{"formula": "hydroxylated (001) surface of monoclinic HfO2 with 7.6 bridging OH groups per nm²", "case": "F atom (bonded to Xe) of intact adsorbed XeF2, at a coverage of 0.95/nm²", "xc": "r2SCAN ΔSCF on r2SCAN+rVV10 geometries", "remark": "not checked against measurements; at best metastable, as a reacted form is lower; less sure, as electrons probably drifted into a level that the hole pulls down", "core-level F 1s binding-energy shift (relative to F bonded to Xe in gaseous XeF2) [eV]": -1.07, "final-state (screening) part of the F 1s shift (relative to F bonded to Xe in gaseous XeF2) [eV]": -2.02}
{"formula": "chlorine-passivated Si(100)-2×1 surface with a single Cl on every dimer atom", "case": "F atom (bonded to Si of the surface; 1.4 Å below the adsorbate-free surface's top heavy atom) of reacted SF4 (split into F2S (with no bond to the surface) and 2 × F (on Si)), at a coverage of 0.85/nm²", "xc": "r2SCAN ΔSCF on r2SCAN+rVV10 geometries", "remark": "not checked against measurements; other products may be lower", "core-level F 1s binding-energy shift (relative to F bonded to S in gaseous SF4, a mean over 4 such atoms) [eV]": -2.37, "initial-state part of the F 1s shift (relative to F bonded to S in gaseous SF4, a mean over 4 such atoms) [eV]": -0.10, "final-state (screening) part of the F 1s shift (relative to F bonded to S in gaseous SF4, a mean over 4 such atoms) [eV]": -2.27}